DFT results

1. gas-phase electron–SiF(NH<sub>2</sub>)<sub>2</sub> collision process yielding the Si(NH<sub>2</sub>)<sub>2</sub>⁺ fragment ion, a neutral F atom and 2 free electrons: PBE0-D3(BJ)//ωB97X-D3(BJ) (remark: not checked against measurements) minimum energy thermochemically required for the reaction at 0 K 12.64 eV
2. electron-induced loss of a singly charged bromine cation from gas-phase CrOBr<sub>2</sub> leaving neutral CrOBr and 2 free electrons: CCSD(T)//ωB97X-D3(BJ) (remark: not checked against measurements; some of this molecule's thresholds have a large triples correction; spin-contaminated) minimum energy thermochemically required for the reaction at 0 K 14.80 eV
3. the gas-phase dissociative electron attachment e⁻ + IrO2Br → IrOBr + O⁻: ωB97M-V//ωB97X-D3(BJ) (remark: not checked against measurements; unsure, as CCSD(T) disagrees) minimum energy thermochemically required for the reaction at 0 K 3.24 eV
4. the gas-phase dissociative electron attachment e⁻ + TeOF2 → TeF2 + O⁻: CCSD(T)//ωB97X-D3(BJ) (remark: not checked against measurements) minimum energy thermochemically required for the reaction at 0 K 3.05 eV
5. the gas-phase dissociative electron attachment e⁻ + InH(NMe2) → In(NMe2) + H⁻: B2GP-PLYP-D3(BJ)//ωB97X-D3(BJ) (remark: not checked against measurements) minimum energy thermochemically required for the reaction at 0 K 0.42 eV
6. the gas-phase dissociative electron attachment e⁻ + CClI2 → CI2⁻ + Cl: B2GP-PLYP-D3(BJ)//ωB97X-D3(BJ) (remark: not checked against measurements) minimum energy thermochemically required for the reaction at 0 K 0.91 eV
7. gas-phase EI fragmentation pathway InCl<sub>3</sub>(AsH<sub>3</sub>) + e⁻ → [InCl<sub>3</sub>]⁺ + AsH<sub>3</sub> + 2e⁻: ωB97M-V//ωB97X-D3(BJ) (remark: not checked against measurements) minimum energy thermochemically required for the reaction at 0 K 11.58 eV
8. gas-phase dissociative ionization e⁻ + Si(iBu)Cl2 → SiCl2⁺ + iBu + 2 e⁻: B2GP-PLYP-D3(BJ)//ωB97X-D3(BJ) (remark: not checked against measurements) minimum energy thermochemically required for the reaction at 0 K 11.48 eV
9. gas-phase dissociative electron attachment e⁻ + AlH2(iBu) → AlH2⁻ + iBu: B2GP-PLYP-D3(BJ)//ωB97X-D3(BJ) (remark: not checked against measurements) minimum energy thermochemically required for the reaction at 0 K 2.33 eV
10. electron-induced loss of a singly charged hydrogen cation from gas-phase RuH(PF<sub>3</sub>)<sub>3</sub> leaving neutral Ru(PF<sub>3</sub>)<sub>3</sub> and 2 free electrons: PBE0-D3(BJ)//ωB97X-D3(BJ) (remark: not checked against measurements; a ground state's spin is unsure) minimum energy thermochemically required for the reaction at 0 K 16.40 eV
11. the gas-phase ion-pair formation e⁻ + ZrMeCl → ZrCl⁺ + CH3⁻ + e⁻: B2GP-PLYP-D3(BJ)//ωB97X-D3(BJ) (remark: not checked against measurements; a ground state's spin is unsure) minimum energy thermochemically required for the reaction at 0 K 9.64 eV
12. gas-phase dissociative electron attachment e⁻ + Hf(MeCp)2Me(OMe) → Hf(MeCp)2(OMe)⁻ + CH3: ωB97M-V//ωB97X-D3(BJ) (remark: not checked against measurements) minimum energy thermochemically required for the reaction at 0 K 2.85 eV
13. the gas-phase dissociative ionization e⁻ + W(CO)4(PF3) → W(CO)4 + PF3⁺ + 2 e⁻: r2SCAN-D4//ωB97X-D3(BJ) (remark: not checked against measurements) minimum energy thermochemically required for the reaction at 0 K 12.85 eV
14. gas-phase dissociative electron attachment e⁻ + ZnCpEt → ZnCp⁻ + C2H5: B2GP-PLYP-D3(BJ)//ωB97X-D3(BJ) (remark: not checked against measurements) minimum energy thermochemically required for the reaction at 0 K 0.87 eV
15. dissociative attachment process e + SiI<sub>3</sub> → I + SiI<sub>2</sub>⁻ in the gas phase: CCSD(T)//ωB97X-D3(BJ) (remark: not checked against measurements) minimum energy thermochemically required for the reaction at 0 K -0.32 eV
16. gas-phase dissociative electron attachment e⁻ + SiH3(iPr) → SiH2(iPr) + H⁻: B2GP-PLYP-D3(BJ)//ωB97X-D3(BJ) (remark: not checked against measurements) minimum energy thermochemically required for the reaction at 0 K 3.33 eV
17. dissociative (e,2e) ionization of gas-phase FeBr<sub>2</sub>(CO)<sub>2</sub> to CO⁺ and neutral FeBr<sub>2</sub>(CO): B2GP-PLYP-D3(BJ)//ωB97X-D3(BJ) (remark: not checked against measurements) minimum energy thermochemically required for the reaction at 0 K 14.59 eV
18. gas-phase dissociative ionization e⁻ + BH3(NMe3) → BH3⁺ + NMe3 + 2 e⁻: ωB97M-V//ωB97X-D3(BJ) (remark: not checked against measurements) minimum energy thermochemically required for the reaction at 0 K 13.39 eV
19. gas-phase ion-pair formation e⁻ + PMe2(NHMe) → PMe2⁻ + NHMe⁺ (rearranged) + e⁻: PBE0-D3(BJ)//ωB97X-D3(BJ) (remark: not checked against measurements) minimum energy thermochemically required for the reaction at 0 K 8.68 eV
20. gas-phase dissociative electron attachment e⁻ + Ru(EtCp)2 → Ru(EtCp)⁻ + EtCp: PBE0-D3(BJ)//ωB97X-D3(BJ) (remark: not checked against measurements; a ground state's spin is unsure) minimum energy thermochemically required for the reaction at 0 K 5.34 eV
21. gas-phase EI fragmentation pathway H<sub>2</sub>SO<sub>4</sub> + e⁻ → [SO<sub>2</sub>(OH)]⁺ + OH + 2e⁻, parent molecule: sulfuric acid: B2GP-PLYP-D3(BJ)//ωB97X-D3(BJ) (remark: not checked against measurements) minimum energy thermochemically required for the reaction at 0 K 13.29 eV
22. the gas-phase dissociative ionization e⁻ + SrBr2 → SrBr + Br⁺ + 2 e⁻: CCSD(T)//ωB97X-D3(BJ) (remark: not checked against measurements) minimum energy thermochemically required for the reaction at 0 K 15.96 eV
23. the gas-phase ion-pair formation e⁻ + Si(NH2)2 → Si(NH2)⁺ + NH2⁻ + e⁻: ωB97M-V//ωB97X-D3(BJ) (remark: not checked against measurements) minimum energy thermochemically required for the reaction at 0 K 10.30 eV
24. dissociative electron capture by gaseous MoFCl<sub>3</sub> to give MoFCl<sub>2</sub> + Cl⁻: ωB97M-V//ωB97X-D3(BJ) (remark: not checked against measurements) minimum energy thermochemically required for the reaction at 0 K -0.30 eV
25. gas-phase dissociative electron attachment e⁻ + AlPhCl2 → AlCl2⁻ + Ph: r2SCAN-D4//ωB97X-D3(BJ) (remark: not checked against measurements) minimum energy thermochemically required for the reaction at 0 K 1.63 eV
26. the gas-phase dissociative electron attachment e⁻ + GeEtCl2 → GeEtCl + Cl⁻: PBE0-D3(BJ)//ωB97X-D3(BJ) (remark: not checked against measurements) minimum energy thermochemically required for the reaction at 0 K -0.72 eV
27. gas-phase dissociative ionization e⁻ + ZnEt(NMe2) → Zn(NMe2) + C2H5⁺ + 2 e⁻: PBE0-D3(BJ)//ωB97X-D3(BJ) (remark: not checked against measurements) minimum energy thermochemically required for the reaction at 0 K 11.01 eV
28. gas-phase electron–ReCl<sub>4</sub> collision process yielding the ReCl<sub>3</sub>⁺ fragment ion, a neutral Cl atom and 2 free electrons: PBE0-D3(BJ)//ωB97X-D3(BJ) (remark: not checked against measurements) minimum energy thermochemically required for the reaction at 0 K 11.47 eV
29. gas-phase dissociative ionization e⁻ + AlMe2(NHMe) → AlMe(NHMe)⁺ + CH3 + 2 e⁻: PBE0-D3(BJ)//ωB97X-D3(BJ) (remark: not checked against measurements) minimum energy thermochemically required for the reaction at 0 K 9.80 eV
30. gas-phase dissociative ionization e⁻ + Ta(NMe2)5 → Ta(NMe2)4⁺ + NMe2 + 2 e⁻: r2SCAN-D4//ωB97X-D3(BJ) (remark: not checked against measurements) minimum energy thermochemically required for the reaction at 0 K 6.98 eV
31. the gas-phase dissociative electron attachment e⁻ + MoH2F4 → MoHF4⁻ + H: r2SCAN-D4//ωB97X-D3(BJ) (remark: not checked against measurements) minimum energy thermochemically required for the reaction at 0 K -1.17 eV
32. I⁻ + TeI⁺ ion-pair channel of gas-phase TeI<sub>2</sub> under electron impact: CCSD(T)//ωB97X-D3(BJ) (remark: not checked against measurements) minimum energy thermochemically required for the reaction at 0 K 6.90 eV